PdCo (111) (Cmcm, #63)
functional: RPBE
electron work function: 4.64 eV

LaScSe3 (Cmcm), no spin
functional: r2SCAN+rVV10
D_calc: 5.58 g/cm3
energy of cohesion: 5.49 eV per atom